Calculated properties

the reaction Si3H8* → SiH3SiH2SiH2* + H* on Si-terminated TaSi2(10-12) precovered with 7.9 Br per nm², 1.53 nm² cell by r2SCAN+rVV10//rev-vdW-DF2 (remark: not checked against measurements; the surface itself rearranges; an adsorbed state may be short-lived; it may split as it lands; the layer rearranges into a higher form than its reference, and a lower one may exist; the layer has a lower arrangement that the search missed; may include a further rebuilding of the surface) -> reaction energy (each species adsorbed separately) -0.09 eV
dissociation of adsorbed SiH₃N(CH₃)₂ into adsorbed N(CH₃)₂ and SiH₃ on the Si-terminated (111) surface of C54 TiSi₂ carrying 8.8 CH₃ per nm², surface cell area 1.36 nm² by harmonic transition-state theory on r2SCAN+rVV10//rev-vdW-DF2 (remark: the same calculation in rev-vdW-DF2 missed its lab check on clean surfaces' barriers; the barrier may be far too high, as the path may not begin at the reactant's lowest pose; the surface itself rearranges; the layer rearranges into a higher form than its reference, and a lower one may exist; may include a further rebuilding of the surface; the barrier may be far too high, as the top wasn't joined to the reactant; no saddle, as the path falls straight to the products; may be too fast, as any rise to the separated fragments isn't counted) -> log10 of the reaction probability per collision from the gas (300 °C, if the layer doesn't block it) -23.1
near-interface Ga dangling bond backed by three N, HfO₂ on GaN(0001), 0.7 Å into the GaN from interface 1, the Ga face, (0001), of GaN against HfO2, total charge 0, reaction: Ga• + HF → Ga-F + H by HISS (remark: one path at one site in one model; not checked against measurements) -> reaction energy from separated reactants to separated products -0.01 eV
monoclinic zirconium(IV) oxide (P2₁/c), Ga-Sc pair (Ga_Zr–Sc_Zr), charge -1, spin 1/2, about C1 symmetry, nucleus: O with 1 Ga at 2.11 Å, 1 Zr at 2.28 Å and 1 Sc at 2.29 Å, with the most spin by DD-PBE0 on HSE06 geometries (remark: this charge is never the stable one) -> isotropic ¹⁷O hyperfine coupling a -44.5 MHz, axial ¹⁷O hyperfine coupling b (A∥ = a + 2b) -129 MHz, quadrupole coupling eQVzz/h of ¹⁷O -14.6 MHz, net spin on the atom (in its Voronoi cell) 0.891 electrons
•In≡P2O dangling bond with an added F, near the Al₂O₃/InP(001) interface with In termination, 0.4 Å beneath interface 1 in InP, upper cation-terminated (001) InP–Al₂O₃ interface by r²SCAN (remark: one site in one model; the site was built around H, so may be tight; a lower structure may be missing; the passivant also bonds to other atoms; not checked against measurements) -> binding energy (positive if bound) relative to interstitial F 9.1 Å into the InP (Fermi level at the CBM of InP) 1.35 eV
amorphous InGaZnO_x (In/Ga/Zn molar ratio 2/3/1), Ga atom (bonded to 4 O at 1.79 to 1.89 Å), melt-quench model no. 8, without defects by LAK on r2SCAN geometries (remark: such values missed their lab check; a learned potential made the glass) -> quadrupole coupling C_Q of ⁷¹Ga 16.5 MHz
α-quartz GeO2 (P3121), interstitial Ru, in the lowest form on its migration path by GGA-PBEsol (remark: the supercell may bias an open shell's anisotropy; not checked against measurements) -> lowest principal value of the elastic dipole (positive if it expands the crystal) (charge +1, Fermi level at the valence band top) -0.6 eV, middle principal value of the elastic dipole (positive if it expands the crystal) (charge +1, Fermi level at the valence band top) 1.9 eV, highest principal value of the elastic dipole (positive if it expands the crystal) (charge +1, Fermi level at the valence band top) 7.1 eV
amorphous InGaZnO_x (In/Ga/Zn molar ratio 1/3/6), O atom (bonded to 1 In, 1 Ga and 1 Zn; 2.98 Å from the defect) at an O vacancy holding one H (charge +1; as H on metal; the missing O was bonded to 1 Ga and 3 Zn; nearest metals Ga at 1.7 Å, Zn at 2.0 Å, Zn at 2.1 Å, Zn at 2.6 Å and Zn at 3.4 Å) by r²SCAN (remark: not checked against measurements; a learned potential made the glass; without the cell's charged background, about 0.2 eV higher per unit of positive charge; with the core hole its sign may differ) -> initial-state O 1s binding-energy shift (relative to its element's mean in the defect-free film) -0.16 eV, initial-state O 1s binding-energy shift (relative to the same atom without the defect) -0.11 eV
the first transition state in the aqueous oxidation of the Si-Ge bond of SiH2(OH)-GeH3 (a cluster model of SiGe) by H2O2 with HF, 3 further explicit waters, etchant at 1 mol/L, its parts already together, multistep oxidation; at this point: Si-O forms and 5 H transfers by ωB97M-V/SMD//B3LYP-D4 -> Si-Ge Wiberg bond order (bond to the leaving group) 0.96, intrinsic atomic orbital charge on the central Si 0.87 e, intrinsic atomic orbital charge on the leaving Ge 0.16 e, Si-O Wiberg bond order (forming bond) 0.22
aqueous cleavage of the Si-H bond of SiH-H on an edge of a ten-atom cage cut from silicon and capped with H, as on a (100) face (a cluster model of silicon) by F⁻ with NH4⁺, 3 additional explicit water molecules, 1 M preassociated etchant, direct pathway without adduct formation by PBE0-D3(BJ)/SMD//B3LYP-D4 (remark: this method missed its lab check) -> Gibbs energy of the reactant complex relative to the separated reactants (25 °C) 25.2 kJ/mol, Gibbs energy of the transition state relative to the separated reactants (Si-F forms, Si-H breaks and H transfer, 25 °C) 92.2 kJ/mol, Gibbs energy of the product complex relative to the separated reactants (25 °C) -4.4 kJ/mol
amorphous InGaZnO_x (In/Ga/Zn molar ratio 1/1/2), O atom (bonded to 2 In and 1 Ga; 3.50 Å from the defect) at an O vacancy holding one H (charge +1; as H on metal; the missing O was bonded to 1 In, 1 Ga and 2 Zn; nearest metals Ga at 1.8 Å, Zn at 2.2 Å, In at 2.5 Å, Zn at 2.9 Å and Ga at 3.2 Å) by r²SCAN (remark: such values missed their lab check; a learned potential made the glass) -> quadrupole coupling C_Q of ¹⁷O 3.61 MHz, field-gradient asymmetry η 0.68
amorphous InGaZnO_x (In/Ga/Zn molar ratio 4/1/1), O atom (bonded to 2 In, 1 Ga and 1 Zn at 1.86 to 2.54 Å), melt-quench model no. 7, without defects by r2SCAN with semicore states (remark: such values missed their lab check; a learned potential made the glass) -> quadrupole coupling C_Q of ¹⁷O 3.04 MHz